Simulation summary

interstitial O at the asymmetric 61.9° grain boundary (1 -5 5)/(-7 -1 1) (Σ17) in bcc Mo, site ranked 13 of 60 from the most stable by a learned potential, 0.71 solute atoms per nm²
functional: GGA-PBEsol
remark: not checked against measurements
ΔE_seg (reference: solute at its most stable site in bulk Mo, negative = favourable): -2.22 eV

decomposition of surface-bound NH3 to surface-bound NH2 and hydrogen adatom on Rh(211)
functional: r²SCAN+rVV10//rev-vdW-DF2
remark: the same calculation in rev-vdW-DF2 missed its lab check; the slab's lower magnetic state isn't used
ETS − EIS, with the adsorbed reactant as initial state: 0.86 eV
saddle-point energy with respect to the gaseous reactant: -0.47 eV

O vacancy with added H near the interface of amorphous Al2O3 on β-Ga2O3(-201), 1.1 Å into the β-Ga2O3 from interface 1
functional: HISS
remark: one site in one model; not checked against measurements
dissociation energy for release of a free H atom, defect charge q = +1 in both initial and final states: 3.70 eV
binding energy (positive if bound) relative to a free H atom (Fermi level at the CBM of β-Ga2O3): 1.05 eV

AlH2(CH3CH(CH3)O) adsorbed on Al-terminated γ-TiAl(110)
functional: r²SCAN+rVV10//rev-vdW-DF2
remark: the same calculation in rev-vdW-DF2 missed its lab check; some starts fell apart, so it may be short-lived; the slab's lower magnetic state isn't used
surface binding energy of the adsorbate, Eb (negative if bound): -2.67 eV
E_form using solid Al and CH4, H2O and H2 gases as references: -0.09 eV

AlN (aluminum nitride), aluminum–nitrogen divacancy (v_Al–v_N), charge +1, spin 1/2, about C1 symmetry, nucleus: N with 3 Al at 1.79 to 1.82 Å, 3.4 Å from the atom with the most spin
functional: HSE
¹⁴N isotropic hyperfine coupling constant: 4.35 MHz
¹⁴N dipolar HFCC A_dip (A∥ = A_iso + 2A_dip): 2.56 MHz
net unpaired spin inside the atomic Voronoi polyhedron: 0.048 electrons
PAW-sphere s spin population of the atom: 0.002 electrons
p-projected spin magnetization within the atom's PAW sphere: 0.034 electrons

Sc at the (10-11)[1-210] symmetric tilt grain boundary of hcp Ru, replacing Ru at the most compressed boundary site, coverage of one solute atom per 0.66 nm²
functional: r²SCAN
remark: this method missed its lab check
energy of the segregated solute minus that of the solute on a substitutional site in bulk Ru: 0.11 eV

gas-phase reaction Ga(CF3)Cl2 → GaCl2 + CF3
functional: a collision-limit estimate on PBE0-D3(BJ)
remark: not checked against measurements
log10 of an upper bound on the high-pressure rate constant in s⁻¹ at 200 °C: -10.4
log10 of an upper bound on the high-pressure rate constant in s⁻¹ at 300 °C: -5.4
log10 of an upper bound on the high-pressure rate constant in s⁻¹ at 400 °C: -1.9

NiSi [Pnma], free-standing 0.57 nm diameter [001] nanowire, 12 atoms per repeat, as Ni6Si6, 300 K, current along the wire
functional: r²SCAN
remark: not checked against measurements; partly reconstructed from the ideal cut; magnetic here, unlike the bulk, perhaps spuriously; functionals differ widely on its moments; its moments gain little, and may vanish with more k-points
Sharvin conductance at a Fermi-level offset of -0.2 eV: 1.49 G₀
Sharvin conductance at a Fermi-level offset of -0.1 eV: 1.44 G₀
Sharvin conductance at a Fermi-level offset of +0.1 eV: 0.965 G₀
Sharvin conductance at a Fermi-level offset of +0.2 eV: 0.772 G₀

cubic Ir (iridium) [Fm-3m], Pb substituting for Ir at an intrinsic stacking fault (ISF) on (111)
functional: r²SCAN
remark: this method missed its lab check
Δγ per 1% of sites (dilute random solution estimate): -18.5 mJ/m²

amorphous In-Ga-Zn oxide (In:Ga:Zn = 1:1:4), O atom (neighbours Zn at 1.87 Å (which has 3 O), Zn at 2.02 Å (5 O), Zn at 2.06 Å (4 O), Zn at 2.14 Å (5 O)), defect-free, quenched sample 1, 1 eV broadening, energy scale calibrated to ZnO's measured peak
functional: r²SCAN with a full core hole
remark: not checked against measurements; a learned potential made the glass
cross section at the 1st of 4 maxima in the O K-edge NEXAFS spectrum: 0.92 Mb
maximum cross-section σ_max of O K-edge absorption peak 2 of 4: 0.81 Mb
σ_peak (O K-edge XAS, peak 3 of 4): 0.72 Mb
O K-edge NEXAFS peak height (absolute cross section, 4th of 4 peaks): 0.48 Mb

the gas-phase ion-pair formation e⁻ + GeF3 → GeF2⁺ + F⁻ + e⁻
functional: PBE0-D3(BJ)//ωB97X-D3(BJ)
remark: not checked against measurements
minimum energy thermochemically required for the reaction at 0 K: 11.05 eV

m-hafnia, H-O pair (H_i–O_i), global-minimum configuration found for each charge state
functional: HSE
remark: not checked against measurements
(+1/-1) transition level above the valence band: 2.06 eV
pressure coefficient of ε(+1/-1) − EV: 3 meV/GPa
shift per unit pressure of the (+1/-1) trap depth measured from the conduction band edge, EC − ET: -3 meV/GPa

bond-breaking step that turns adsorbed CH2CHCH into adsorbed CHCHCH plus hydrogen adatom on Al/Rh-terminated RhAl(110)
functional: r²SCAN+rVV10//rev-vdW-DF2
remark: not checked against measurements
reaction energy for separately adsorbed reactants and products: 0.00 eV

cubic Ta (tantalum) [Im-3m]
functional: r²SCAN
remark: not checked against measurements
ballistic conductance per cross-sectional area of the bulk crystal for [1-1-1] transport at 300 K: 1.71 ×10¹⁵ S/m²

gas-phase DEA reaction GeFCl + e⁻ → GeCl + F⁻
functional: r²SCAN-D4//ωB97X-D3(BJ)
remark: not checked against measurements
minimum energy thermochemically required for the reaction at 0 K: 2.16 eV

CH3CH2CH2* on Si-terminated TaSi2(10-12)
functional: r²SCAN+rVV10//rev-vdW-DF2
remark: the same calculation in rev-vdW-DF2 missed its lab check
formation energy ΔEf with respect to gaseous CH4 and H2: 1.25 eV

4H-silicon carbide [P63mc], B-F pair (B_C–F_i), 4H polytype, charge +1, spin 1/2, on the quasi-cubic site of C, about Cs symmetry, nucleus: F with 1 B at 1.43 Å and 1 Si at 1.68 Å, part of the defect, 1.43 Å from the atom with the most spin
functional: HSE
net unpaired spin inside the atomic Voronoi polyhedron: 0.049 electrons
PAW-sphere s spin population of the atom: 0.002 electrons
p-projected spin magnetization within the atom's PAW sphere: 0.030 electrons

clean InAs(110), reaction Te (adatom) + As (top layer) → Te (top layer) + As (adatom) (an adatom's exchange into the top layer), 1.57 nm² cell
functional: r²SCAN+rVV10
remark: not checked against measurements
reaction energy ΔE: 0.38 eV
ΔE to the best-site product found: 0.26 eV

monoclinic zirconium dioxide, N replacing O (N_O), Wyckoff position 4e, coordinated by 3 Zr and 1 O at an average distance of 2.21 Å
functional: HSE
d_min(N–O), q = +2: 1.37 Å
off-center displacement of N (charge state +2): 0.70 Å
d_min(N–O), q = +1: 1.48 Å
off-center displacement of N (charge state +1): 0.59 Å
d_min(N–Zr), q = 0: 2.13 Å
off-center displacement of N (charge state 0): 0.04 Å

β-Si3N4(0001) with 6.0 OH and 6.0 NH per nm², carrying the product of Ru(dmbd)(CO)3 → Ru(dmbd)(CO)2* + CO, reaction Ru(dmbd)(CO)2* + H2 → RuH(CO)2(dmbd·H)*, 1.50 nm² cell, gas at 10 Pa
functional: transition-state theory on HSE06-D3(BJ)//r²SCAN+rVV10
remark: not checked against measurements; a lower path may exist; the product can fall back, so it assumes a further step that takes 1 s; the saddle may be that of another motion; the slab has a lower form
log10(net TOF / s⁻¹) at 150 °C, without competing reactions: -4.6
log10(net TOF / s⁻¹) at 250 °C, without competing reactions: -5.6
log10(net TOF / s⁻¹) at 350 °C, without competing reactions: -6.4
log10(net TOF / s⁻¹) at 450 °C, without competing reactions: -7.0

free pair of neutral cobalt and molybdenum atoms, spin-polarized (unrestricted), lowest state found
functional: scalar-relativistic PBE0
remark: unlike r2SCAN's
Nα − Nβ at R = 0.6 Å: 3

RP-phase Sr3Ti2O7, (001) film, +0.5% epitaxial strain, I4/mmm phase, ideal RP cell axes, a ≤ b
functional: GGA-PBEsol
remark: the same calculation in PBEsol on the r2SCAN+rVV10 structure missed its lab check
optical relative permittivity parallel to a: 5.52
high-frequency dielectric constant along b: 5.52
cc component of the high-frequency dielectric tensor ε∞: 5.28

cubic RuAl (ruthenium aluminide) [Pm-3m], C bound to the Ru vacancy, C coordinated by 2 Al and 3 Ru
functional: r²SCAN
remark: not checked against measurements; a site further from the vacancy may bind it more
Eb of interstitial C to the vacancy (no ZPE, Eb > 0 for attraction): 0.03 eV
vacancy trapping energy of interstitial carbon with zero-point correction (positive when trapping is favorable): 0.03 eV

bare W(110) surface, dichlorobis(cyclopentadienyl)hafnium adsorbed on a full inhibitor layer of butanethiol (bound by BuSH → C4H9* + S* + ½ H2; 2.7 per nm²), less one molecule per cell,, 1.48 nm² surface unit cell, gas-phase pressure of 10 Pa
functional: transition-state theory on rev-vdW-DF2//r²SCAN+rVV10
remark: not checked against measurements; the inhibitors move aside, over an unknown barrier; with estimated vibrations
base-10 logarithm of the equilibrium fractional coverage of the intact adsorbate at 250 °C, without reactions: -6.1